According to GGA-PBE, a sheet of PtS2 (on the lattice of PtSe2) has a lowest Γ-point phonon frequency excluding acoustic modes (imaginary reported as negative) of 264.8 cm⁻¹.
At the EAM (force field) level, B2 ZrCu shows a volume per atom of 16.7 Å³ per atom.